Relaxed structures from a DFT study of Al on Hf's site next to La on Hf's site in HfO2 (P21/c)

They can include metastable forms and reference structures, such as a clean host or a free molecule. Learned potentials proposed many of the starting structures, and made any amorphous part.

A periodic cell (AlHf46LaO96, charge -2), relaxed in HSE06:
144
Lattice="-4.2463 10.3485 -5.2284 4.2463 10.3485 5.2284 11.134 -5.1742 -5.2284" pbc="T T T"
Hf 7.686 7.458 -8.962
O 5.883 6.643 -8.247
O 6.682 4.086 -7.66
O 6.669 9.126 -7.732
O 8.526 1.705 -7.059
O 8.104 6.604 -7.14
O 3.363 6.903 -7.034
Hf 5.161 2.872 -6.757
Hf 5.157 7.916 -6.779
Hf -0.03 7.951 -6.766
Hf 7.33 0.232 -6.31
Hf 2.215 5.401 -6.309
Hf 2.237 10.545 -6.312
Hf 7.306 10.595 -6.302
Al 7.445 5.213 -6.147
O 9.019 -0.892 -6.019
O 3.926 4.305 -6.021
O 9.044 4.27 -5.996
O -1.197 9.439 -6.038
O 3.937 9.446 -6.008
O 9.031 9.684 -5.983
O 10.923 -3.872 -5.418
O 5.812 6.433 -5.404
O 0.655 11.668 -5.366
O 10.888 1.311 -5.346
O 5.76 1.357 -5.344
O 0.641 6.501 -5.34
O 5.742 11.69 -5.331
O 10.892 11.706 -5.331
O 11.048 6.341 -5.187
O 6.324 3.872 -5.13
O 1.123 9.001 -5.107
O 6.257 8.997 -5.12
O 8.094 0.917 -4.454
O 8.138 6.054 -4.518
O -2.138 11.219 -4.473
O 2.971 6.054 -4.43
O 2.973 11.221 -4.435
O 8.037 11.251 -4.362
Hf 4.712 4.979 -4.182
Hf -0.437 10.11 -4.156
Hf 9.785 -0.221 -4.135
Hf 9.818 4.934 -4.129
Hf 4.68 10.117 -4.148
Hf 9.789 10.182 -4.123
Hf 9.776 15.346 -4.127
Hf 6.927 7.503 -3.77
Hf 6.9 2.378 -3.71
Hf 12.035 2.36 -3.698
Hf 1.776 7.537 -3.685
Hf 12.052 7.537 -3.682
Hf 1.77 12.717 -3.697
Hf 6.894 12.744 -3.67
Hf 12.037 12.758 -3.7
O 8.64 8.61 -3.462
O -1.764 13.814 -3.532
O 8.517 -1.609 -3.382
O 3.519 3.456 -3.442
O 8.601 3.469 -3.383
O -1.622 8.644 -3.4
O 3.485 8.641 -3.397
O 3.505 13.803 -3.414
O 8.619 13.834 -3.398
O 5.339 6.437 -2.761
O 0.32 11.474 -2.768
O 5.339 1.252 -2.743
O 10.437 1.279 -2.736
O 0.208 6.408 -2.726
O 10.448 6.443 -2.699
O 5.332 11.609 -2.724
O 10.46 11.669 -2.725
O 5.309 16.778 -2.728
O 0.726 14.289 -2.573
O 5.766 -1.257 -2.487
O 0.697 3.909 -2.503
O 5.815 3.926 -2.52
O 10.923 3.924 -2.493
O 0.699 9.027 -2.469
O 5.817 9.092 -2.513
O 10.907 9.116 -2.462
O 5.801 14.284 -2.487
O 7.645 6.864 -1.858
O 2.545 1.701 -1.841
O 7.645 1.698 -1.821
O 12.729 1.771 -1.791
O 2.535 6.868 -1.816
O 12.779 6.882 -1.811
O 2.542 12.051 -1.812
O 7.649 12.099 -1.787
O 2.504 17.195 -1.834
Hf -0.885 2.816 -1.532
Hf 4.248 2.8 -1.546
Hf 9.351 2.802 -1.523
Hf -0.901 7.98 -1.505
Hf 4.265 7.961 -1.538
Hf 9.352 7.975 -1.537
Hf 4.231 13.155 -1.521
La -1.113 12.96 -1.437
Hf 1.356 0.212 -1.106
Hf 1.335 5.382 -1.085
Hf 6.456 5.384 -1.096
Hf 11.565 5.398 -1.082
Hf 1.396 10.524 -1.076
Hf 6.475 10.578 -1.108
Hf 1.283 15.7 -1.091
O 3.06 4.3 -0.831
O 8.163 4.291 -0.792
O 13.289 4.317 -0.8
O 3.085 9.442 -0.785
O 8.18 9.481 -0.82
O 3.031 14.639 -0.791
O 4.891 6.49 -0.125
O 9.969 6.519 -0.118
O 4.915 11.682 -0.127
O 0.181 3.834 0.087
O 5.364 3.823 0.082
O 10.479 3.85 0.118
O 0.25 8.967 0.122
O 5.392 9.002 0.108
O 10.473 9.031 0.128
O 5.356 14.2 0.117
O 0.232 19.38 0.125
O 0.28 14.244 0.227
O 7.2 6.047 0.782
O 12.245 6.036 0.786
O 2.077 6.056 0.795
O 7.201 11.209 0.798
O 2.197 11.271 0.794
O 2.088 16.446 0.784
Hf 3.763 4.895 1.1
Hf 8.915 4.964 1.087
Hf 3.833 10.127 1.094
Hf 8.909 10.13 1.089
Hf 3.779 15.321 1.081
Hf 5.999 7.516 1.529
Hf 11.136 7.565 1.539
Hf 6.039 12.73 1.514
O 7.721 8.622 1.804
O 2.611 8.651 1.819
O 2.617 13.836 1.837
O 4.405 6.428 2.503
O 4.482 11.605 2.482
O 4.931 9.079 2.733
Hf 3.338 7.991 3.714

A periodic cell (AlHf46LaO96, charge -2), relaxed in DD-r2SCAN (22% exact exchange):
144
Lattice="-4.2408 10.328 -5.2028 4.2408 10.328 5.2028 11.0645 -5.164 -5.2028" pbc="T T T"
Hf 7.62 7.445 -8.919
O 5.822 6.624 -8.2
O 6.626 9.107 -7.699
O 6.639 4.075 -7.629
O 8.02 6.599 -7.091
O 8.452 1.724 -7.005
O 3.314 6.912 -6.98
Hf 5.117 2.862 -6.723
Hf -0.046 7.934 -6.731
Hf 5.115 7.899 -6.741
Hf 7.277 0.229 -6.278
Hf 2.186 5.388 -6.278
Hf 2.208 10.522 -6.28
Hf 7.253 10.571 -6.272
Al 7.396 5.19 -6.118
O 8.975 -0.869 -6.008
O 3.905 4.317 -6.01
O 9 4.28 -5.982
O -1.19 9.442 -6.027
O 3.917 9.449 -5.995
O 8.997 9.703 -5.979
O 10.849 -3.863 -5.386
O 5.753 6.43 -5.363
O 10.817 1.313 -5.313
O 5.711 1.359 -5.31
O 0.619 6.492 -5.307
O 0.632 11.649 -5.332
O 5.696 11.671 -5.298
O 10.821 11.691 -5.294
O 10.98 6.33 -5.154
O 6.29 3.867 -5.111
O 1.113 8.983 -5.085
O 6.223 8.98 -5.101
O 8.073 6.024 -4.484
O 8.03 0.898 -4.416
O 2.93 6.019 -4.388
O -2.151 11.18 -4.436
O 2.935 11.18 -4.394
O 7.967 11.199 -4.316
Hf 4.68 4.973 -4.16
Hf 9.73 -0.215 -4.114
Hf 9.761 4.927 -4.106
Hf -0.442 10.095 -4.134
Hf 4.649 10.102 -4.126
Hf 9.734 10.167 -4.1
Hf 9.719 15.318 -4.109
Hf 6.88 7.491 -3.751
Hf 6.855 2.377 -3.691
Hf 11.967 2.361 -3.677
Hf 1.758 7.526 -3.667
Hf 11.983 7.527 -3.662
Hf 1.75 12.696 -3.675
Hf 6.851 12.721 -3.653
Hf 11.966 12.741 -3.678
O 8.609 8.568 -3.473
O -1.75 13.765 -3.533
O 8.479 -1.619 -3.381
O 3.51 3.428 -3.444
O 8.565 3.443 -3.382
O -1.608 8.611 -3.399
O 3.477 8.602 -3.398
O 3.493 13.758 -3.413
O 8.586 13.782 -3.402
O 5.301 1.248 -2.723
O 10.375 1.273 -2.716
O 0.195 6.396 -2.705
O 5.301 6.42 -2.737
O 10.385 6.426 -2.68
O 0.306 11.45 -2.746
O 5.294 11.584 -2.705
O 10.397 11.641 -2.704
O 5.272 16.743 -2.708
O 0.721 14.263 -2.56
O 5.739 -1.252 -2.479
O 0.696 3.906 -2.496
O 5.788 3.921 -2.511
O 10.871 3.919 -2.485
O 0.698 9.012 -2.462
O 5.792 9.074 -2.507
O 10.855 9.099 -2.454
O 5.774 14.257 -2.48
O 2.516 1.718 -1.815
O 7.591 1.715 -1.794
O 12.645 1.796 -1.76
O 2.507 6.875 -1.788
O 7.592 6.871 -1.833
O 12.699 6.89 -1.782
O 2.513 12.047 -1.783
O 7.594 12.097 -1.758
O 2.476 17.181 -1.807
Hf -0.881 2.807 -1.525
Hf 4.226 2.792 -1.536
Hf 9.305 2.794 -1.514
Hf 4.244 7.942 -1.528
Hf -0.895 7.961 -1.498
Hf 9.306 7.956 -1.53
Hf 4.21 13.127 -1.512
La -1.126 12.93 -1.416
Hf 1.347 0.209 -1.101
Hf 1.326 5.368 -1.077
Hf 6.421 5.371 -1.088
Hf 11.507 5.385 -1.076
Hf 1.387 10.502 -1.07
Hf 6.441 10.553 -1.103
Hf 1.273 15.667 -1.082
O 3.059 4.313 -0.843
O 8.138 4.303 -0.805
O 13.239 4.331 -0.815
O 3.088 9.446 -0.8
O 8.156 9.484 -0.837
O 3.03 14.631 -0.802
O 4.861 6.479 -0.115
O 9.916 6.51 -0.112
O 4.888 11.662 -0.121
O 0.189 3.825 0.083
O 5.347 3.814 0.08
O 10.436 3.84 0.113
O 0.261 8.95 0.118
O 5.378 8.982 0.101
O 10.431 9.012 0.123
O 5.339 14.171 0.111
O 0.241 19.343 0.118
O 0.289 14.217 0.225
O 2.056 6.024 0.812
O 7.157 6.017 0.796
O 12.174 6.002 0.802
O 2.18 11.23 0.812
O 7.155 11.166 0.812
O 2.07 16.398 0.8
Hf 3.752 4.889 1.099
Hf 8.878 4.957 1.083
Hf 3.824 10.111 1.088
Hf 8.873 10.114 1.085
Hf 3.767 15.296 1.077
Hf 5.975 7.505 1.523
Hf 11.087 7.554 1.532
Hf 6.016 12.709 1.506
O 2.622 8.613 1.792
O 7.705 8.586 1.777
O 2.626 13.79 1.812
O 4.386 6.415 2.499
O 4.464 11.582 2.475
O 4.924 9.064 2.714
Hf 3.336 7.972 3.697

A periodic cell (AlHf46LaO96, charge -2), relaxed in r2SCAN:
144
Lattice="-4.2421 10.3633 -5.2226 4.2421 10.3633 5.2226 11.0983 -5.1817 -5.2226" pbc="T T T"
Hf 7.652 7.465 -8.954
O 5.847 6.645 -8.233
O 6.664 4.095 -7.654
O 6.656 9.139 -7.727
O 8.054 6.624 -7.118
O 8.483 1.731 -7.029
O 3.335 6.935 -7.005
Hf 5.141 7.928 -6.766
Hf -0.034 7.965 -6.755
Hf 5.14 2.876 -6.748
Hf 7.301 0.236 -6.304
Hf 2.2 5.412 -6.304
Hf 2.222 10.562 -6.305
Hf 7.278 10.611 -6.298
Al 7.417 5.212 -6.14
O -1.185 9.474 -6.051
O 9.004 -0.87 -6.034
O 3.921 4.331 -6.034
O 9.029 4.295 -6.005
O 3.935 9.481 -6.022
O 9.025 9.736 -6.002
O 10.879 -3.875 -5.409
O 5.78 6.444 -5.394
O 0.639 11.69 -5.355
O 10.846 1.318 -5.336
O 5.728 1.364 -5.333
O 0.626 6.515 -5.329
O 5.715 11.711 -5.321
O 10.851 11.73 -5.318
O 11.012 6.351 -5.175
O 6.315 3.877 -5.128
O 1.126 9.013 -5.102
O 6.248 9.006 -5.119
O 8.102 6.044 -4.496
O -2.147 11.219 -4.451
O 8.056 0.9 -4.429
O 2.947 6.041 -4.404
O 2.951 11.218 -4.408
O 7.995 11.237 -4.33
Hf 4.698 4.985 -4.174
Hf 9.76 -0.221 -4.128
Hf 9.794 4.939 -4.119
Hf -0.435 10.124 -4.148
Hf 4.668 10.131 -4.141
Hf 9.765 10.197 -4.114
Hf 9.748 15.366 -4.121
Hf 6.903 7.512 -3.766
Hf 6.875 2.38 -3.706
Hf 11.999 2.363 -3.693
Hf 1.766 7.547 -3.682
Hf 12.016 7.548 -3.677
Hf 1.759 12.735 -3.693
Hf 6.869 12.76 -3.669
Hf 11.999 12.778 -3.694
O 3.521 3.44 -3.459
O 8.632 8.599 -3.486
O -1.75 13.814 -3.548
O 8.503 -1.627 -3.398
O 8.589 3.454 -3.398
O -1.61 8.642 -3.412
O 3.488 8.632 -3.414
O 3.505 13.804 -3.429
O 8.608 13.829 -3.416
O 5.314 6.443 -2.754
O 0.309 11.49 -2.76
O 5.314 1.251 -2.735
O 10.399 1.277 -2.729
O 0.197 6.417 -2.718
O 10.409 6.449 -2.692
O 5.306 11.623 -2.718
O 10.421 11.681 -2.717
O 5.284 16.799 -2.72
O 0.732 14.313 -2.569
O 5.76 -1.256 -2.486
O 0.705 3.92 -2.503
O 5.809 3.935 -2.519
O 10.904 3.933 -2.492
O 0.707 9.044 -2.469
O 5.812 9.107 -2.514
O 10.887 9.132 -2.461
O 5.795 14.307 -2.488
O 2.526 1.724 -1.819
O 7.612 1.722 -1.797
O 12.679 1.801 -1.765
O 2.518 6.898 -1.793
O 7.613 6.896 -1.837
O 12.732 6.915 -1.786
O 2.522 12.09 -1.787
O 7.614 12.137 -1.764
O 2.486 17.24 -1.811
Hf -0.879 2.823 -1.528
Hf 4.24 2.806 -1.541
Hf 9.331 2.808 -1.518
Hf -0.894 7.994 -1.5
Hf 4.259 7.974 -1.533
Hf 9.332 7.989 -1.533
Hf 4.223 13.177 -1.516
La -1.122 12.978 -1.424
Hf 1.35 0.215 -1.107
Hf 1.329 5.392 -1.084
Hf 6.437 5.395 -1.095
Hf 11.533 5.409 -1.082
Hf 1.392 10.542 -1.076
Hf 6.455 10.594 -1.109
Hf 1.276 15.724 -1.09
O 3.065 4.326 -0.848
O 8.156 4.318 -0.811
O 13.269 4.347 -0.82
O 3.094 9.478 -0.805
O 8.173 9.516 -0.841
O 3.037 14.682 -0.808
O 4.869 6.501 -0.119
O 9.934 6.534 -0.114
O 4.895 11.702 -0.123
O 0.192 3.839 0.086
O 5.363 3.827 0.081
O 10.463 3.853 0.115
O 0.266 8.98 0.121
O 5.393 9.012 0.104
O 10.457 9.042 0.126
O 5.354 14.219 0.114
O 0.244 19.408 0.123
O 0.295 14.265 0.227
O 2.062 6.045 0.816
O 7.173 6.037 0.801
O 12.201 6.022 0.807
O 7.172 11.205 0.817
O 2.186 11.268 0.818
O 2.076 16.454 0.806
Hf 3.761 4.901 1.103
Hf 8.899 4.969 1.089
Hf 3.833 10.14 1.095
Hf 8.893 10.143 1.091
Hf 3.777 15.343 1.083
Hf 5.985 7.525 1.527
Hf 11.107 7.575 1.536
Hf 6.025 12.747 1.51
O 2.623 8.643 1.798
O 7.718 8.615 1.782
O 2.629 13.836 1.816
O 4.389 6.436 2.506
O 4.467 11.621 2.483
O 4.935 9.095 2.728
Hf 3.339 8.004 3.713
